| Crystal | Space group | measured | Method | Computed VBM–CBM gap [eV] |
|---|---|---|---|---|
| cubic GeTe | Fm-3m | GeTe (amorphous): optical gap = 0.5 eV (300 K, photon energy where absorption coefficient is 100 cm-1, optical absorption) | HSEsol | 0.59 |